PtCoO2 delafossite, +1.5% uniaxial strain parallel to [0001]; rSCAN; density of states within about 0.2 eV of the Fermi level 0.168 states/eV per atom; mean Fermi velocity 6.061 10⁵ m/s
In3AlSb4 (Pmm2); HSE06 hybrid DFT; volume 33.5 Å³ per atom
La2ScInO6 (P2_1/c), P = 6 GPa; DFT (PBEsol) (remark: doubtful); hole mass (harmonic mean over directions) 1.331 m_e
LiSiNO (Pmmn); r2SCAN meta-GGA; volume 7.5 Å³ per atom